First-principles data

Q: What does rSCAN give for YLaMg4 (F-43m, No. 216)?
A: The N(E) within ~0.2 eV of EF is 0.938 states/eV per atom.

Task: estimate the OFR2 result for Al2Pt3Sc (P4/mmm, No. 123) (keeping the ScIr3Al2 lattice).
Answer: N(E) within ~0.2 eV of EF 0.388 states/eV per atom